DFT results

a-SiO2 functionalized with OH at 4.1 groups/nm², surface O atom (bonded to Si, and to In of the adsorbate; 0.4 Å below the adsorbate-free surface's top heavy atom; one of 2 alike) beside the adsorbed product of the step O-H* + O-InMe2* → (O)2InMe* + CH4 (earlier: InMe3 binds at O-H and loses Me as CH4), coverage 0.69 per nm² by HSE06 ΔSCF on r2SCAN+rVV10 geometries (remark: its lab check passed, but had no case like this; one small patch, and a learned potential made the glass; the surface is metastable, as it has a lower form; the product may have lower forms) → core-level O 1s binding energy (from the vacuum level of the adsorbate-free surface, calibrated to one measured line) 536.68 eV, core-level O 1s binding-energy shift (relative to the substrate's own line) -1.49 eV